Calculated properties

compound, system, method, remark, result
β-Si3N4(0001) substrate with reactive-site densities of 6.0 NH2/nm² and 6.0 NH/nm², "reaction N-H* + HfCl4 → N-HfCl3* + HCl (first ligand exchange), 1.50 nm² cell", transition-state theory on r2SCAN+rVV10, this method missed its lab check on barriers; a higher saddle may lie on the way; a lower path may exist; the products lie above the transition state, "log10 of the rate constant of crossing the barrier in s⁻¹ (from the adsorbed state, 100 °C) 2.3; log10 of the rate constant of crossing the barrier in s⁻¹ (from the adsorbed state, 200 °C) 4.5; log10 of the rate constant of crossing the barrier in s⁻¹ (from the adsorbed state, 300 °C) 6.0; log10 of the rate constant of crossing the barrier in s⁻¹ (from the adsorbed state, 400 °C) 7.1"
α-Al2O3(0001) hydroxylated to 15.3 bridging OH/nm², "reaction O-H* + (O)2Si(OEt)2* → (O)3Si(OEt)* + EtOH (later ligand exchange; following O-H* + Si(OEt)4 → O-Si(OEt)3* + EtOH and then O-H* + O-Si(OEt)3* → (O)2Si(OEt)2* + EtOH; the grafted Si is bonded to two O of the surface), 1.37 nm² cell", transition-state theory on RPBE//r2SCAN+rVV10, r2SCAN+rVV10 missed its lab check on barriers, log10 of the rate constant of crossing the barrier in s⁻¹ (100 °C) -1.1; log10 of the rate constant of crossing the barrier in s⁻¹ (200 °C) 1.9; log10 of the rate constant of crossing the barrier in s⁻¹ (300 °C) 3.8; log10 of the rate constant of crossing the barrier in s⁻¹ (400 °C) 5.2